* MgPtIn (Pnma): r²SCAN density 9.63 g/cm³, energy above competing phases 40 meV/atom, cohesive energy 3.92 eV/atom, states at Fermi level 0.32 per eV per atom
* Hf5BN4 (Cmcm): r²SCAN density 13.45 g/cm³, energy above competing phases 54 meV/atom, cohesive energy 7.38 eV/atom, states at Fermi level 0.29 per eV per atom
* Bi3SbTe6 (R-3m): r²SCAN+rVV10 density 7.29 g/cm³, energy above competing phases -2 meV/atom, cohesive energy 2.78 eV/atom
* cubic Er2Ge2O7: HSE06 density 8.25 g/cm³, energy above competing phases -36 meV/atom [observed: Er2Ge2O7 (P41212): density 6.99 g/cm³ (directly measured density)]
* delta′-Ti2N (I41/amd): r²SCAN density 4.83 g/cm³, energy above competing phases 16 meV/atom, cohesive energy 6.16 eV/atom, states at Fermi level 0.41 per eV per atom [observed: Ti2N (P42/mnm): density 4.913 g/cm³ (X-ray density)]
* RhPd7 (R-3m): r²SCAN density 11.83 g/cm³, energy above competing phases 19 meV/atom, cohesive energy 4.25 eV/atom, states at Fermi level 1.24 per eV per atom
* Ti47In16Sb (Cm): r²SCAN density 5.94 g/cm³, energy above competing phases 25 meV/atom, cohesive energy 4.27 eV/atom, states at Fermi level 0.57 per eV per atom
* Sr2ZnMoO6 (P21/c): r²SCAN density 5.78 g/cm³, energy above competing phases 1 meV/atom, cohesive energy 5.35 eV/atom
* Os3Te8 (R-3): r²SCAN+rVV10 density 9.77 g/cm³, energy above competing phases 86 meV/atom, cohesive energy 4.20 eV/atom, states at Fermi level 0.51 per eV per atom
* La4Zn2O (Fd-3m): r²SCAN density 6.61 g/cm³, energy above competing phases 32 meV/atom, cohesive energy 4.12 eV/atom, states at Fermi level 0.47 per eV per atom
* SrIn2As2 (P63/mmc): r²SCAN+rVV10 density 5.52 g/cm³, energy above competing phases -61 meV/atom, cohesive energy 3.47 eV/atom
* Ca7Sn16TcO32 (Cm): r²SCAN density 5.46 g/cm³, cohesive energy 4.90 eV/atom
* CsBeAsO4 (Pna21): r²SCAN density 4.34 g/cm³, energy above competing phases -50 meV/atom, cohesive energy 4.77 eV/atom
* BaMg6O(PO4)4 (R-3m): r²SCAN density 3.72 g/cm³, energy above competing phases 110 meV/atom, cohesive energy 5.45 eV/atom
* NdGa3(BO3)4 (R32): HSE06 density 4.99 g/cm³, energy above competing phases 17 meV/atom
* NiAl2Se4 (P-3m1): r²SCAN+rVV10 density 4.51 g/cm³, energy above competing phases 10 meV/atom, cohesive energy 4.12 eV/atom